DFT results

| compound | symmetry | functional | enthalpy of formation [eV/atom] |
|---|---|---|---|
| Zr2V4Ge3C3 | C2/c | r2SCAN | -0.65 |